[HSE06 hybrid DFT] monoclinic LaVO4 [P21/c], (001) surface plane, top layer O, then 2 O, from the bulk band edges: electron affinity χ = 3.4 eV
[HSE06 hybrid DFT] orthorhombic Cd2GeP4 [Pnma], (101) surface plane, top layer 2 Cd, then P, from the bulk band edges: electron affinity χ = 3.7 eV
[r2SCAN+rVV10] stannite-type Cu2ZnSiTe4, (110) surface plane, top layer Cu2Te2, then ZnSiTe2, from the bulk band edges: electron affinity χ = 4.7 eV
[r2SCAN+U] HoFeO3 perovskite, (100) surface plane, top layer 2 O, then Ho, from the bulk band edges (remark: 4f levels left out): electron affinity χ = 3.6 eV